Task: estimate the WC result for B2Co2LaO3Y2 (I4/mmm, No. 139).
Answer: density of states within about 0.2 eV of the Fermi level 0.319 states/eV per atom